{"compound": "HF-treated Si(110) (starting termination of one H per top Si, uptake of 0.8 HF per nm²)", "system": "recoil ejection of F from the surface, kick along the outward normal to the F atom, which has 1 F-Si bond to the surface and is outermost, 1.25 nm² cell at 0 K", "method": "r2SCAN meta-GGA", "length of its F-Si bond to the surface (before the kick) [Å]": 1.62, "Bader charge of the kicked F (before the kick) [e]": -0.85}